Simulation summary

The (10-10) surface of Ti2Pt3Cu3 (R32) (4.0 Å film) was studied in HSE12s, where its density of states N(E) averaged over approximately EF ± 0.2 eV equals 0.574 states/eV per atom.

Within r²SCAN+rVV10+SOC, the (100) surface of CaPd2GaGe (P4/nmm) (thickness t = 8.3 Å) is found to have a work function φ of 3.90 eV.

Within DFT-r2SCAN, a neutral vacant Cu site (site 1 of 3) in TiCu3O4 (P2/m) (32-site supercell) is found to have an average nearest-neighbor outward relaxation at the defect site of 0.217 angstrom and a maximum atomic displacement in the host lattice of 0.217 angstrom.

Within DFT-PBEsol, HgZn4S2Te3 (Cm) is found to have an E_form of -0.45 eV per atom.

RbKMn2F6 (I-42m) was studied in PBEsol+U (remark: not the ground state; doubtful: it includes the strain energy of another functional's geometry), where its enthalpy of mixing ΔH_mix from the I4/mcm end members KMnF3 and RbMnF3 equals 2.495 meV per atom.

Si substituting for O in Li2O (Fm-3m) (1 in 16) was studied in DFT-PBEsol, where its computed highest occupied to lowest unoccupied eigenvalue gap equals 0.000 eV.

MgGaAlSe2STe (P1) was studied in DFT-r2SCAN (remark: doubtful: two programs disagree under PBEsol), where its directional harmonic mean hole mass ⟨1/mh*⟩⁻¹ equals 1.060 mₑ.

Within DFT-HSE06, the (100) surface of Pd3In2As (Cmc21) (thickness t = 11.6 Å) (remark: doubtful: the cells may differ in a second way, such as a distortion that only some of them made, so their differences needn't come from the stated change) is found to have a density of states N(E) averaged over approximately EF ± 0.2 eV of 0.445 states/eV per atom.

Within MACE-MPA-0+D3(BJ) (machine-learned potential), Sn2La3BiPb2O12 (R3) (remark: doubtful: the cell and its end members may not have kept one structure) is found to have an enthalpy of mixing ΔH_mix from the R3 end members SnBi2PbO6 and SnLa2PbO6 of 4.636 meV per atom.

Ga4Al3N7 (Imm2) was studied in DFT-r2SCAN, where its volumetric mass density equals 4.945 g/cm³, its mean nearest-neighbor separation equals 1.903 angstrom, its cell parameter a equals 3.144 angstrom, its b-axis length equals 22.01 angstrom, its lattice parameter c equals 4.442 angstrom and its average bond length from Ga to its 4 closest atoms equals 1.951 angstrom.

The (010) surface of Ge5S2SeTe2 (Cm) (4.0 Å film) was studied in DFT-PBEsol, where its mean nearest-neighbor separation equals 2.518 angstrom, its slab thickness between the outermost nuclei equals 3.631 angstrom and its minimum interatomic distance equals 2.420 angstrom.

The (110) surface of Zr4CrZn3 (P4/mmm) (thickness t = 4.6 Å) was studied in PBEsol+DMFT, where its largest long-lived d-shell local moment in the paramagnetic state equals 0.786 Bohr magnetons, its max. d-shell μ_inst equals 2.225 Bohr magnetons and its mass enhancement m*/m equals 1.171.

The (110) surface of Ba4SrAu5 (P4/mmm) (thickness t = 5.5 Å) was studied in DFT-HSE06 (remark: doubtful), where its density of states N(E) averaged over approximately EF ± 0.2 eV equals 0.733 states/eV per atom.

Sn2SbSe4 (Fdd2) was studied in DFT-PBEsol, where its E_form equals -0.31 eV per atom.

The (101) surface of BaMgAu (P4/nmm) (thickness t = 4.0 Å) was studied in r²SCAN+SOC (remark: doubtful), where its density of states N(E) averaged over approximately EF ± 0.2 eV equals 0.590 states/eV per atom.

W incorporated on the Ti sublattice (13-fold site) in Ti6FeIn2 (P-62m) (1 of 18 replaced) was studied in DFT-r2SCAN, where its substitution energy equals 1.10 eV.